{"compound": "a-InGaZnO4 (cooling rate 3 K/ps)", "system": "In atom (bonded to 6 O; 3.11 Å from the defect) at an O vacancy holding two H (charge 0; as two H on metals; the missing O was bonded to 2 In and 1 Ga; nearest metals Ga at 1.9 Å, In at 2.0 Å, In at 2.5 Å, Zn at 3.1 Å and Ga at 3.4 Å)", "method": "r2SCAN", "remark": "such values missed their lab check, which had only other elements; a learned potential made the glass", "quadrupole coupling C_Q of ¹¹⁵In [MHz]": 212, "field-gradient asymmetry η": 0.63}